Task: estimate the PBE result for monoclinic Ni3NbP2 (space group Pm).
Answer: energy of formation -0.7 eV/atom

Task: estimate the WC result for tetragonal TiHfPb2O6 (space group P4/mmm) (remark: doubtful: it includes the strain energy of another functional's geometry).
Answer: energy of formation -2.5 eV/atom

Task: estimate the PBEsol result for rhombohedral Al2GaInO6 (space group R3).
Answer: energy of formation -2.4 eV/atom

Q: What does WC give for hexagonal InCsO2 (space group P63/mmc) (remark: doubtful: it includes the strain energy of another functional's geometry)?
A: The energy of formation is -1.5 eV/atom.

Task: estimate the rev-vdW-DF2 result for SnGeC8 (space group R3m).
Answer: energy of formation 1.2 eV/atom

Task: estimate the rev-vdW-DF2 result for trigonal PdTiTe4 (space group P-3m1).
Answer: energy of formation -0.5 eV/atom

Task: estimate the PBEsol result for rammelsbergite (nickel diarsenide) (space group Pnnm).
Answer: energy of formation -0.3 eV/atom

Q: What does r²SCAN+rVV10 give for tetragonal Sn3Sr2BaO9 (space group P4/mmm) (remark: doubtful: it includes the strain energy of another functional's geometry)?
A: The energy of formation is -2.6 eV/atom.

Q: What does r2SCAN give for trigonal NbSi3C4 (space group P3m1)?
A: The energy of formation is -0.1 eV/atom.

Task: estimate the r²SCAN+SOC result for cubic GaCu3N (space group Pm-3m).
Answer: energy of formation 0.3 eV/atom

Q: What does r2SCAN give for a sheet of CuSe?
A: The energy of formation is -0.1 eV/atom.

Q: What does r2SCAN give for rhombohedral SbGaSe2Te (space group R3m) (remark: doubtful: it includes the strain energy of another functional's geometry)?
A: The energy of formation is -0.3 eV/atom.

Task: estimate the optB88-vdW result for MoN (space group P63/mmc) (remark: doubtful: it includes the strain energy of another functional's geometry).
Answer: energy of formation -0.8 eV/atom
In the lab, MoN (phase not stated) shows a formation enthalpy of -17 kcal/mol.

Q: What does PBE give for cubic Fe4ErAs12 (space group Im-3)?
A: The energy of formation is -0.3 eV/atom.

Q: What does PBEsol give for rhombohedral InBPSb (space group R3m)?
A: The energy of formation is 0.1 eV/atom.

Q: What does LDA give for tetragonal WCdSr2S6 (space group I4/m) (remark: doubtful: it includes the strain energy of another functional's geometry)?
A: The energy of formation is -1.1 eV/atom.

Task: estimate the rVV10 result for cubic PtTiSi (space group F-43m).
Answer: energy of formation -0.8 eV/atom

Q: What does PBE+D3(BJ) give for triclinic Lu2RbCsSe4 (space group P-1) (P-1 order) (remark: doubtful: it includes the strain energy of another functional's geometry)?
A: The energy of formation is -1.8 eV/atom.

Task: estimate the PBE result for cubic magnesium cobaltite (space group Fd-3m) (started as I41/amd).
Answer: energy of formation -1.5 eV/atom

Q: What does MACE-MPA-0 (machine-learned potential) give for rhombohedral Sn3ZnS4 (space group R-3m)?
A: The energy of formation is -0.4 eV/atom.

Task: estimate the PBE result for LiBaF3 (space group Pm-3m).
Answer: energy of formation -3.5 eV/atom

Q: What does SevenNet-0 (machine-learned potential) give for orthorhombic Nb5TiN6 (space group Cmmm)?
A: The energy of formation is -1.1 eV/atom.

Task: estimate the PET-OMAD-S+D3(BJ) (machine-learned potential) result for hexagonal CaNaP (space group P-62m).
Answer: energy of formation -0.9 eV/atom

Task: estimate the MACE-MPA-0 (machine-learned potential) result for orthorhombic ordered Sn0.75Si0.25C (space group Amm2) (Ima2 order).
Answer: energy of formation 0.5 eV/atom